DFT results

When Be3V2Si (P63/mmc) is calculated with r2SCAN meta-GGA, the phonon-limited resistivity at 300 K along the most conductive direction (r2SCAN) is 10.08 uOhm cm, the r2SCAN electrical resistivity anisotropy ratio (max/min) is 1.92, the phonon-limited resistivity at 77 K from the Ziman formula (r2SCAN) is 0.62 uOhm cm, the phonon-limited TCR at 300 K is 0.467 % per K, the r2SCAN Drude scattering time τ at 300 K is 31.3 fs and the unscreened plasma frequency ωp from the r²SCAN functional is 3.25 eV.
When In2ScS4 (Imma) is calculated with r2SCAN meta-GGA, the phonon-limited resistivity at 300 K along the most conductive direction (r2SCAN) is 152.45 uOhm cm, the r2SCAN electrical resistivity anisotropy ratio (max/min) is 1.20, the phonon-limited resistivity at 77 K from the Ziman formula (r2SCAN) is 30.21 uOhm cm, the temperature coefficient of the phonon-limited resistivity at 300 K in r2SCAN is 0.355 % per K, the r2SCAN Drude scattering time τ at 300 K is 3.5 fs and the unscreened plasma frequency ωp from the r²SCAN functional is 2.92 eV.
We ran r2SCAN meta-GGA on K2YO2 (P-3m1) and found that its phonon-limited resistivity at 300 K along the most conductive direction (r2SCAN) is 2.38 uOhm cm, its r2SCAN electrical resistivity anisotropy ratio (max/min) is 593.69, its phonon-limited resistivity at 77 K from the Ziman formula (r2SCAN) is 0.56 uOhm cm, its temperature coefficient of the phonon-limited resistivity at 300 K in r2SCAN is 0.374 % per K, its r2SCAN Drude scattering time τ at 300 K is 211.8 fs and its unscreened plasma frequency ωp from the r²SCAN functional is 2.55 eV.
When Y3GeSe2 (Immm) is calculated with r2SCAN meta-GGA, the phonon-limited resistivity at 300 K along the most conductive direction (r2SCAN) is 17.96 uOhm cm, the r2SCAN electrical resistivity anisotropy ratio (max/min) is 1.23, the phonon-limited resistivity at 77 K from the Ziman formula (r2SCAN) is 3.01 uOhm cm, the temperature coefficient of the phonon-limited resistivity at 300 K in r2SCAN is 0.362 % per K, the electron momentum relaxation time at 300 K (Drude model) is 15.0 fs and the unscreened plasma frequency ωp from the r²SCAN functional is 4.04 eV.
We ran r2SCAN meta-GGA on Ag4MgCa (F-43m) and found that its phonon-limited resistivity at 300 K along the most conductive direction (r2SCAN) is 11.84 uOhm cm, its r2SCAN electrical resistivity anisotropy ratio (max/min) is 1.00, its phonon-limited resistivity at 77 K from the Ziman formula (r2SCAN) is 2.39 uOhm cm, its temperature coefficient of the phonon-limited resistivity at 300 K in r2SCAN is 0.347 % per K, its r2SCAN Drude scattering time τ at 300 K is 11.7 fs and its unscreened plasma frequency ωp from the r²SCAN functional is 5.94 eV.
We ran r2SCAN meta-GGA on Ag4CaNa (F-43m) and found that its phonon-limited resistivity at 300 K along the most conductive direction (r2SCAN) is 9.65 uOhm cm, its r2SCAN electrical resistivity anisotropy ratio (max/min) is 1.00, its phonon-limited resistivity at 77 K from the Ziman formula (r2SCAN) is 1.99 uOhm cm, its temperature coefficient of the phonon-limited resistivity at 300 K in r2SCAN is 0.345 % per K, its r2SCAN Drude scattering time τ at 300 K is 17.4 fs and its unscreened plasma frequency ωp from the r²SCAN functional is 5.39 eV.
When HfScN2 (I41/amd) is calculated with r2SCAN meta-GGA, the phonon-limited resistivity at 300 K along the most conductive direction (r2SCAN) is 10.60 uOhm cm.
When V2MoH (I-4m2) is calculated with r2SCAN meta-GGA, the phonon-limited resistivity at 300 K along the most conductive direction (r2SCAN) is 12.38 uOhm cm, the r2SCAN electrical resistivity anisotropy ratio (max/min) is 1.88, the phonon-limited resistivity at 77 K from the Ziman formula (r2SCAN) is 1.37 uOhm cm, the temperature coefficient of the phonon-limited resistivity at 300 K in r2SCAN is 0.397 % per K, the r2SCAN Drude scattering time τ at 300 K is 16.1 fs and the unscreened plasma frequency ωp from the r²SCAN functional is 4.55 eV.